Calculated properties

Crystal & Symmetry & Case & Functional & Result \\
\hline
WMg2O5 & Cmcm, no. 63 & - & GGA-PBEsol & calculated widest gap near the Fermi level 2.474 eV; calculated gap between filled and empty levels 2.474 eV \\
InCdSbSe & - & (11-20) film, slab thickness of about 9 Å, indexed in the ordered cell, Sb atoms nearest the surface replaced with As & HSE & calculated smallest direct gap 1.737 eV \\
Pd6PtRh & P4/mmm, no. 123 & point defect V_Pd^× (next to 8 Pd and 4 Pt), 32-site supercell & WC & density of states within about 0.4 eV of the Fermi level 1.694 states/eV per atom \\
CdCuAgSiTe4 & I-4, no. 82 & point defect Bi_Si, 1 of 5 replaced & HSE & calculated widest gap near the Fermi level 0.661 eV; calculated gap between filled and empty levels 0.456 eV; net spin moment of the cell 1 μB; largest spin moment on one atom 0.100 μB \\
YFePdSi2 & I-4m2 & (100) surface, 7.9 Å film & GGA-PBEsol & work function 4.27 eV \\
calcium nitride & P-3m1, no. 164 & (10-11) facet, 8.9 Å thick film & r²SCAN & surface energy 0.77 J/m² \\
BiIrSrBaO6 & P1, no. 1 & - & DFT-LDA & density of states within about 0.4 eV of the Fermi level 0.533 states/eV per atom; spin polarisation near the Fermi level -18.20 %; largest spin moment on one atom 0.695 μB \\
SrLi4As2 & R-3m, no. 166 & (11-20) facet, 10.9 Å thick film & HSE & ionization potential 4.25 eV \\
Sr4Ni4Sn2Si3Ge3 & Cm & - & GGA-PBEsol & volume 19.7 Å³ per atom \\
In2PAs & P3m1, no. 156 & point defect In_As^×, 36-site supercell & r²SCAN & density of states within about 0.4 eV of the Fermi level 0.292 states/eV per atom \\
Sr3Au2 & R-3 & In substituting for Au, 1 in 12 & r²SCAN & substitution energy 0.95 eV \\
SnMg3SSe3 & Cm, no. 8 & - & mBJ & onset of strong absorption (10 per μm) 2.554 eV; reflectance at 589 nm 27.93 %; refractive index at 589 nm 3.241; extinction coefficient at 589 nm 0.000; refractive index at 193 nm 1.841; extinction coefficient at 193 nm 1.740 \\